Crystal, Space group, Case, Theory, Remark, Result
Ru(0001) (clean), -, "band of the symmetric Ru-O stretch of O bonded to C and three Ru (mixed with the motion of the slab's own bonds; skeletal bend at Ru bonded to O and 9 Ru; one mode per cell) at the reacting site before the step OMe* → H2C=O* + H* (earlier: OMe is adsorbed alone), supercell cross-section 1.0 nm²", rev-vdW-DF2, not checked against measurements, out-of-plane IR intensity per cell 0.5 km/mol
molybdenum silicide (Mo₃Si), "Pm3̄n, no. 223", interstitial Co (Coᵢ) diffusion, PBEsol on r2SCAN geometries, not checked against measurements, "barrier to long-range 3D migration 0.78 eV; solution energy at the highest saddle point, relative to bulk Co 5.21 eV"
antiparallel bilayer of CdCl2 on HfSe2 with its upper layer shifted 1/6 of the cell's long diagonal from AbC CbA stacking, -, "ABC notation read from the bottom, anion planes capitalized, common strained lattice, AbC AcB reached at 1/3", r2SCAN+rVV10, not checked against measurements, total energy relative to the AbC AcB stacking 41.81 meV per unit cell; perpendicular distance between facing atomic planes of neighbouring layers 3.460 Å; electrostatic potential jump from the vacuum below to the vacuum above 62.5 mV
Si, -, "pair made of Se at a substitutional site and Au at a substitutional site, charge 0, spin 1/2, about Cs symmetry, nucleus: Au with 3 Si at 2.35 to 2.37 Å and 1 Se at 2.76 Å, part of the defect and with the most spin", r2SCAN on HSE06 geometries, sensitive to the k-mesh, spin density integrated over the atom's Voronoi cell 0.190 electrons
Sn adatom at a close-packed Mo(110) step, -, -, r2SCAN+rVV10, this method missed its lab check on metal adatoms; the slab's magnetism may be an artefact, E_ads(step foot) relative to the gas-phase atom (negative = exothermic) -5.432 eV
hexagonal La2O3, P-3m1, "Y on La's site next to interstitial O, in its lowest form at each charge", DD-r2SCAN, not checked against measurements, "relaxation volume at charge -2, Fermi level at the top of the valence band 16.8 Å³; relaxation volume for q = -2, EF at the CBM 15.8 Å³; gradient of formation energy against tensile biaxial strain, (001) plane, charge -2, p-type limit (EF at VBM) -101 meV/%; strain derivative of the defect formation energy for uniaxial stress along [100] (tensile strain positive), charge state -2, EF at the VBM, minimum over defect orientations -26 meV/%; max. dE_f/dε over orientations (uniaxial stress ∥ [100], tensile ε > 0, q = -2, EF = E_VBM) -6 meV/%"
reaction Hf(CH3)(NH2)Cp2* → Hf(CH3)Cp2* + NH2* on Hf/N-terminated HfN(100), -, -, harmonic transition-state theory on r2SCAN+rVV10//rev-vdW-DF2, the same calculation in rev-vdW-DF2 missed its lab check on barriers, "log10 of the forward rate constant in s⁻¹ at 200 °C 4.6; log10 of the forward rate constant in s⁻¹ at 300 °C 6.1; log10 of the forward rate constant in s⁻¹ at 400 °C 7.2; log10(k_rev/s⁻¹) at 300 °C, per site at unit coverages 9.9"
"SiH₃N(CH₃)₂/NiSi₂(111) (Si termination, PF₃ precoverage 1.7 nm⁻²)", -, cell cross-section 1.15 nm^2, rev-vdW-DF2, this method missed its lab check on clean surfaces; an adsorbed state may be short-lived, E_ads (negative if bound) -1.34 eV; ΔE_ads relative to the clean surface (positive = weaker adsorption) -0.41 eV